First-principles data

r2SCAN gives the point defect Zn_Mn in FeMnAs in F4̄3m, No. 216 (1 in 8) (remark: doubtful) an electronic density of states near the Fermi level (within about 0.4 eV) of 0.487 states/eV per atom, a spin polarization near the Fermi level of 85.36 %, a total magnetic moment per cell of 11.04 μ_B and a largest local magnetic moment (spin contribution) of 3.678 μ_B. r2SCAN gives Bi₃Pd₄ in I4/mmm, No. 139 a B_0 of 109 GPa.